Simulation summary

crystal; symmetry; system; functional; remark; net spin magnetic moment per cell [Bohr magnetons]; highest spin magnetic moment among all atomic sites [Bohr magnetons]
Sr5Se4Te; #87; As_Se defect, 1 in 16; r²SCAN; -; 1; 0.600
SrCa2WN4; Pmn21; K substituting for Sr, 1 in 4; LDA; -; 0.954; 0.093
LiNbO3-type lithium tantalate; -; Pb_Ta defect, 1 in 8; PBEsol; -; 1; 0.106
Ag2WSe4; -; Ta_W defect in a sheet, 1 in 4; rev-vdW-DF2; doubtful; 0.499; 0.048
MnNi14As; #123; neutral O_i defect, 32-atom cell; HSE06; -; 30.4; 3.995
BaHAt; #129; neutral V_H defect, 24-atom cell; r²SCAN; -; 1; 0.039
ZrMoO5; #15; N_O defect (site 2 of 3), 5% N; r2SCAN+rVV10; -; 1; 0.745
ScBi2InO6; #146; Sn_Bi defect (site 2 of 2), 1 in 8; mTASK; -; 1; 0.398